Computed values

CuRb₂F₅ (Pnma)
functional: r2SCAN
cell volume per atom: 15.8 Å³ per atom

Al₃YN₄ (Cm)
functional: r2SCAN+rVV10
cell volume per atom: 12.2 Å³ per atom

Mo₂Nb₃Ta₂ (R3̄m)
functional: r2SCAN
cell volume per atom: 17.2 Å³ per atom

Ag2SeF6 (P42/mnm)
functional: HSE06
cell volume per atom: 16.7 Å³ per atom

PrGa4 (Imma)
functional: r2SCAN
cell volume per atom: 20.0 Å³ per atom

Sc₂TeS₂ (Immm)
functional: r2SCAN+rVV10
cell volume per atom: 24.8 Å³ per atom

Zn₂₆GeS₂₇ (F4̄3m)
functional: r2SCANh
cell volume per atom: 19.9 Å³ per atom

Pb₂Pd₃P (Cmc2₁)
functional: r2SCAN
cell volume per atom: 19.4 Å³ per atom

BiGa₂Te (P4/mmm)
functional: PBEsol
cell volume per atom: 25.0 Å³ per atom

BiSeCl (Pnma)
functional: r2SCAN+rVV10
cell volume per atom: 26.6 Å³ per atom

InZr (P4/mmm)
functional: r2SCAN+rVV10
cell volume per atom: 21.7 Å³ per atom

PtAg2 (P-3m1)
functional: r2SCAN
cell volume per atom: 16.3 Å³ per atom